- orthorhombic ordered Mg0.5Zn0.5 [Pmma]: DFT-PBEsol (remark: doubtful: the cell and its end members may not have kept one structure) energy of mixing from Mg and Zn in the P63/mmc structure -66.39 meV/atom